Simulation summary

When tetragonal Ti2CN [P4/mmm] (SL with (m, n) = (1, 1)) is calculated with PBEsol, the ρλ along the c-axis is 8.995 10⁻¹⁶ Ω m².